## hydrogen atom in an interstitial hole at the Σ5 (310)[001] symmetric tilt coincidence-site-lattice boundary in CsCl-structure NiAl, areal solute density 1/0.78 nm⁻²
RPBE results
remark: not checked against measurements
E_seg,min (bulk interstitial reference in NiAl, negative = bound): -0.69 eV